Q: What does DFT-LDA give for Ti2Al3Ag3 in Pm (remark: doubtful: the cells may differ in a second way, such as a distortion that only some of them made, so their differences needn't come from the stated change)?
A: The electronic density of states near the Fermi level (within about 0.4 eV) is 0.593 states/eV per atom.

Task: estimate the DFT-LDA result for Sn2Pb3Si3 in Amm2.
Answer: electronic density of states near the Fermi level (within about 0.4 eV) 0.141 states/eV per atom, GH 27.73 GPa, modulus of elasticity (Hill average) 70.50 GPa, maximum zone-centre phonon frequency ω_max of the modelled cell 386.7 1/cm, Hill-averaged Poisson ratio 0.271 and longitudinal wave speed cL in a polycrystal 3.603 km s⁻¹

Task: estimate the r2SCAN meta-GGA result for Ca4Zn2NiRu3 in Cm.
Answer: electronic density of states near the Fermi level (within about 0.4 eV) 0.564 states/eV per atom, maximum zone-centre phonon frequency ω_max of the modelled cell 249.2 1/cm and formation energy referenced to the Immm phases of Ca2ZnNi2 and Ca2ZnRu2 29.55 meV/atom

Task: estimate the OFR2 result for La6Te4SO in C2/m (at 8 GPa) (remark: doubtful: the cell isn't fully relaxed).
Answer: electronic density of states near the Fermi level (within about 0.4 eV) 0.516 states/eV per atom

Task: estimate the r2SCAN meta-GGA result for Ca6AgAuAl4 in I4/mmm (keeping the Ca6AgAuIn4 lattice).
Answer: electronic density of states near the Fermi level (within about 0.4 eV) 0.524 states/eV per atom

Task: estimate the DFT (PBEsol) result for Ta3NbPt in Cm.
Answer: electronic density of states near the Fermi level (within about 0.4 eV) 0.838 states/eV per atom, GH 77.48 GPa, modulus of elasticity (Hill average) 208.2 GPa, maximum zone-centre phonon frequency ω_max of the modelled cell 214.7 1/cm, formation energy referenced to the C2/m phases of Nb4Pt and Ta4Pt 4.331 meV/atom and Hill-averaged Poisson ratio 0.344

Q: What does rSCAN give for Ni3AuIn8 in Pm-3m?
A: The electronic density of states near the Fermi level (within about 0.4 eV) is 0.419 states/eV per atom.

Task: estimate the r2SCAN meta-GGA result for LuRu2GeSi in Fmm2.
Answer: electronic density of states near the Fermi level (within about 0.4 eV) 0.449 states/eV per atom and maximum zone-centre phonon frequency ω_max of the modelled cell 402.5 1/cm

Task: estimate the r2SCAN meta-GGA result for BaSr3Hg4In4 in Pm.
Answer: electronic density of states near the Fermi level (within about 0.4 eV) 0.451 states/eV per atom

Q: What does DFT (PBEsol) give for Ti6Nb3NiPd2 in Cmmm (+1.12% shear, axes [100] and [001])?
A: The electronic density of states near the Fermi level (within about 0.4 eV) is 1.014 states/eV per atom, the strain energy per atom is 0.384 meV/atom and the shearing stress (τ) is 0.717 GPa.

Q: What does r2SCAN meta-GGA give for LaGdGa2Al6 in Amm2?
A: The electronic density of states near the Fermi level (within about 0.4 eV) is 0.451 states/eV per atom, the degree of spin polarisation around EF is -0.48 %, the GH is 29.40 GPa, the modulus of elasticity (Hill average) is 78.32 GPa, the maximum zone-centre phonon frequency ω_max of the modelled cell is 369.6 1/cm and the maximum site-projected spin moment is 7.236 Bohr magnetons.

Q: What does r2SCAN meta-GGA give for PtRh3Cu2Al6 in I4mm?
A: The electronic density of states near the Fermi level (within about 0.4 eV) is 0.309 states/eV per atom and the maximum zone-centre phonon frequency ω_max of the modelled cell is 366.2 1/cm.